Simulation summary

formula  space group  case  functional  remark  result
AcRhH₆  R3̄m  Co_Rh center, on 1 of 4 sublattice sites  DFT (PBEsol)  -  energy of substitution 0.52 eV
Zr₅TiZn₆  Cmmm  (010)-oriented surface, film 13.8 angstroms in thickness  BEEF-vdW  doubtful: it includes the strain energy of another functional's geometry  surface energy 1.75 J/m²
CaGa4  I4/mmm  (100) surface, 8.6 Å film  r2SCAN meta-GGA  -  nearest-neighbor distance averaged over all atoms 2.699 Å; slab thickness between the outermost nuclei 6.798 Å; separation of the closest pair of atoms 2.511 Å
Ti2VMoC4  R3m  Al substituting for Ti (site 1 of 2), 1 in 8  r²SCAN+SOC  doubtful: it includes the strain energy of another functional's geometry  energy of substitution 2.71 eV
Y₂Pt₆P  C2/m  S_P center, S doping level: 25%  optB88-vdW  -  average DOS within approximately ±0.4 eV of the Fermi level 0.408 states/eV per atom
SrAl12  C2/m  -  HSE06 hybrid DFT  -  average DOS within approximately ±0.4 eV of the Fermi level 0.365 states/eV per atom
In₄N₂PAs  P4̄2m  -  HSE06 hybrid DFT  -  calculated gap between the highest occupied and lowest unoccupied levels 0.055 eV
RuCo3  P-6m2  (11-20) surface, 6.4 Å film  DFT (PBEsol)  -  surface energy 3.01 J/m²
BaMg₂Ga₆  Immm  (100)-oriented surface, film 8.6 angstroms in thickness  r2SCAN meta-GGA  -  nearest-neighbor distance averaged over all atoms 2.646 Å; slab thickness between the outermost nuclei 6.815 Å; separation of the closest pair of atoms 2.470 Å
Pt3Ga  I4/mcm  (101) surface, 4.5 Å film  r²SCAN+SOC  doubtful: the cells may differ in a second way, such as a distortion that only some of them made, so their differences needn't come from the stated change  work function Φ 5.29 eV
Ca₂MgS₃  Immm  (100)-oriented surface, film 11.6 angstroms in thickness  HSE06 hybrid DFT  -  calculated E_g 2.74 eV
Rb₂PdH₄  P4₂/mnm  (100)-oriented surface, film 11.6 angstroms in thickness  HISS  -  ionisation energy 5.61 eV